Task: estimate the r²SCAN+rVV10 result for a (011) slab of CaIn2Se4 [#66].
Answer: surface energy 0.3 J m⁻²

Task: estimate the r²SCAN+rVV10 result for CsAlTe2 [I-42d].
Answer: bulk elastic modulus 23 GPa

Q: What does r2SCAN give for a (201) slab of Ge3O8Ti [#12]?
A: The surface energy is 1.1 J m⁻².

Task: estimate the r2SCAN result for a (10-12) slab of PdSe (palladium(II) selenide) [#194].
Answer: work function 5.3 eV

Task: estimate the r2SCAN result for BC16Ga15V48 [#25].
Answer: bulk elastic modulus 199 GPa

Task: estimate the r2SCAN result for TiGe2O6 [Pbcn].
Answer: volume per atom 9 Å³ per atom

Task: estimate the r2SCAN result for Cr3Mg2N5 [#194].
Answer: volume per atom 9 Å³ per atom

Task: estimate the r²SCAN+rVV10 result for sphalerite zinc telluride.
Answer: ρ_calc 5.70 g/cm³, formation energy ΔEcp relative to the most competing phases -363 meV per atom and E_coh per atom 2.63 eV/atom
Experiment gives it a density of 5.64 g/cm³ (zincblende) and a cohesive energy of 2.31 eV per atom (Born-Haber cycle).

Q: What does r2SCAN give for SrMnO4 (strontium manganate(VI)) [#14] (remark: the magnetic order is undecided)?
A: The maximum local moment m_max is 0.77 μB, the volume magnetization μ0M is 0.14 T, the abs((N_↑ − N_↓)/(N_↑ + N_↓)) at EF is 100 % and the energy of the lowest non-ferromagnetic order relative to the ferromagnetic state is 2 meV per magnetic atom.

Q: What does r2SCAN give for a (11-20) slab of Al9BaCo2 [#191] (spin polarization neglected)?
A: The surface energy is 1.5 J m⁻².

Q: What does rev-vdW-DF2 give for ClGdI8O23Sn [#1] (remark: the magnetic order is undecided)?
A: The net magnetic moment μ is 0.2 μ_B/atom.

Q: What does HSE06, as a correction to r²SCAN+rVV10 give for the (0001) surface of Na2Cr2O7 [P-3]?
A: The ionization energy I from DFT-HSE06 is 9.55 eV and the electron affinity χ calculated with HSE06 is 6.68 eV.

Task: estimate the r2SCAN result for Ni6ScZr [#187] (remark: the magnetic order is undecided).
Answer: maximum local moment m_max 0.12 μB, volume magnetization μ0M 0.06 T, abs((N_↑ − N_↓)/(N_↑ + N_↓)) at EF 74 % and energy of the lowest non-ferromagnetic order relative to the ferromagnetic state 3 meV per magnetic atom

Q: What does r²SCAN0 give for F42PbPd7Zn6 [#148]?
A: The calculated bandgap energy is 4.0 eV.

Q: What does r²SCAN+rVV10 give for ZnSbSe2S [P-3m1]?
A: The volume per atom is 24 Å³ per atom.

Q: What does r2SCAN give for a (130) slab of N4SiTi6 [#63]?
A: The surface energy is 1.6 J m⁻².

Q: What does r2SCAN give for CsB2C4N [Amm2]?
A: The volume per atom is 15 Å³ per atom.

Q: What does r²SCAN+U give for CsLi3Ni10Te2O18 [C2/m] (remark: the magnetic order is undecided)?
A: The maximum local moment m_max is 1.67 μB, the volume magnetization μ0M is 0.12 T and the energy of the lowest non-ferromagnetic order relative to the ferromagnetic state is -50 meV per magnetic atom.

Task: estimate the the study of adsorption in HSE06 (starting from r²SCAN+rVV10's structures) result for a (001) slab of CdCu2SnTe4 [#121].
Answer: O adsorption energy (HSE06) 1.98 eV, S adsorption energy (HSE06) 0.99 eV and HSE06 adsorption energy difference ΔE_O* − ΔE_S* 1.00 eV

Q: What does HSE06 give for As6O25Ti5 [#148]?
A: The formation energy per atom is -2.1 eV/atom.

Task: estimate the r²SCAN+rVV10 result for F6O2SnZn3 [#10].
Answer: ρ_calc 5.50 g/cm³, formation energy ΔEcp relative to the most competing phases 23 meV per atom and E_coh per atom 4.06 eV/atom

Q: What does r2SCAN give for a (0001) slab of Cl2N2Zr3 [#194]?
A: The work function is 3.8 eV.

Task: estimate the r²SCAN+rVV10 result for a (211) slab of YSi (yttrium monosilicide) [#225] (remark: perhaps lowered by a distortion).
Answer: surface energy 0.7 J m⁻²

Q: What does r2SCAN give for Fe2O3 [Pbca]?
A: The bulk elastic modulus is 196 GPa.
Measurements on Fe2O3 (hematite, R-3c) find a bulk modulus of 206.6 GPa (298 K, adiabatic).